Simulation summary

## InGaZnO$_{4}$ (space group P2/m), $\mathrm{N_{O}}$, Ga and Zn ordered in rows, charge 0, spin 1/2, on the O site with 2 Ga and 2 Zn at a mean 2.03 Å, about Cs symmetry, nucleus: O with 1 Ga at 1.95 Å and 3 In at 2.20 to 2.22 Å, 2.83 Å from the atom with the most spin, mean of 2 alike
r2SCAN on HSE06 geometries results
quadrupole coupling eQVzz/h of ¹⁷O: -1.32 MHz
net spin on the atom (in its Voronoi cell): 0.024 electrons